DFT results

formula, symmetry, case, functional, result, measured
ZnCo3S4, I-42m, -, r2SCAN, largest atomic moment 2.24 μB; magnetisation 0.00 T; lead of parallel spins over the best other order -161 meV per magnetic atom, -
CoAlSe2, "I-42d, #122", -, r2SCAN, volume 22 Å³ per atom, -
CaReN3, "C2/c, #15", -, r2SCAN, volume 15 Å³ per atom, -
Li3MgCuSn2, "R3m, #160", -, r2SCAN, volume 18 Å³ per atom, -
Fe2CoRhIr2, "P-3m1, #164", -, r2SCAN, volume 13 Å³ per atom, -
Y2CrVO6, "P21/c, #14", -, PBE, density 5.57 g/cm³; energy above competing phases 39 meV/atom; cohesive energy 6.51 eV/atom, -
Mn5Rh7Sb2, "R-3m, #166", -, r2SCAN+rVV10, largest atomic moment 4.01 μB; magnetisation 1.36 T; size of the spin polarisation at Fermi level 98 %; lead of parallel spins over the best other order 14.4 meV per magnetic atom, -
Zr2Ni2H, "Pm, #6", -, r2SCAN, density 7.38 g/cm³; energy above competing phases 56 meV/atom; cohesive energy 5.05 eV/atom; states at Fermi level 0.50 per eV per atom, -
tetragonal PtS, -, -, HSE06, theoretical band gap 1.6 eV, "optical gap = 0.8 eV (300 K, direct)"
Ca3CdSn2, P-3m1, -, r2SCAN, density 4.66 g/cm³; energy above competing phases 55 meV/atom; cohesive energy 2.93 eV/atom; states at Fermi level 0.38 per eV per atom, -
Fe3Co, P4/mmm, "double counting: fixed, kelvin: 600", PBEsol+DMFT at 600 K with a fixed double counting, "magnetic ions' share of the states at the poorer edge of the gap by DMFT, taken as 0 if there is no gap or a wide band sets it 0.0 %", -
Lu2Pd2Sn, "P4/mbm, #127", -, r2SCAN, shear modulus 31 GPa; Young's modulus 84 GPa, -
Sc2AlSi2, "Immm, #71", -, r2SCAN, shear modulus 71 GPa; Young's modulus 175 GPa, -
K2CaVCl6, "P21/c, #14", -, PBE, theoretical least direct gap 1.51 eV, -
Cs3Cd2F7, "I4/mmm, #139", -, r2SCAN+rVV10, energy of formation -2.8 eV per atom, -
NiTeO3, Pnma, -, r2SCAN+U fit to orders, magnon bandwidth by the fit to orders 25 meV; Curie-Weiss temperature by the fit to orders -91 K; magnon speed by the fit to orders 9.3 km/s; mean-field Néel temperature by the fit to orders 95 K, -